Computed values

Within r2SCAN, Al2SeO6 (space group Pnnm, no. 58) is found to have a computed band gap of 3.47 eV. Within HSE06, Cu2BeSnSe4 (space group I-4) is found to have a net spin moment of 0.00 μB per atom. IrBi17Y6O36 (space group P1, no. 1) was studied in r2SCAN, where its ρ equals 7.83 g/cm3, its signed distance to the hull of all other phases (positive above) equals 103 meV per atom and its cohesive energy (E_coh) equals 4.71 eV per atom. Zn2SiTe4 (space group I-4) was studied in r²SCAN+rVV10, where its V/N equals 29.1 Å^3/atom. Within r2SCAN, the Ga2Mn(212) surface (space group P-1, no. 2) is found to have a γ_surf of 1.00 J/m^2. Within r2SCAN, the Nb2Ti(311) surface (space group C2/m, no. 12) is found to have a γ_surf of 2.06 J/m^2. Within r2SCAN, the spinel Sc2ZnO4(111) surface is found to have a γ_surf of 1.56 J/m^2. Within LDA, Pd2CaNaSi (space group C2, no. 5) is found to have a net spin moment of 0.00 μB per atom. Within r2SCAN, the Sr3AsP2(10-10) surface (space group P-62m, no. 189) is found to have a γ_surf of 0.93 J/m^2. Hf3GaN2 (space group P63/mmc, no. 194) was studied in r²SCAN+rVV10, where its ρ equals 12.54 g/cm3, its signed distance to the hull of all other phases (positive above) equals 54 meV per atom, its cohesive energy (E_coh) equals 6.94 eV per atom and its DOS(E_F) equals 0.36 per eV per atom. GaZn2AsN4 (space group I-4, no. 82) was studied in HSE06, where its computed band gap equals 3.09 eV. Nd8MnCr7O24 (space group P-1) was studied in r²SCAN+U, where its shear modulus equals 80 GPa and its modulus of elasticity equals 211 GPa. Sc2SbS (space group R-3m, no. 166) was studied in r2SCAN, where its net spin moment equals 0.00 μB per atom. SnHg2Dy5 (space group I4/mcm, no. 140) was studied in r2SCAN, where its V/N equals 27.4 Å^3/atom. Ru4Fe2Y3 (space group P-1, no. 2) was studied in r²SCAN+rVV10, where its shear modulus equals 37 GPa and its modulus of elasticity equals 103 GPa. Al2Fe4Y3 (space group P-1, no. 2) was studied in r2SCAN, where its ΔH_f equals -0.17 eV per atom.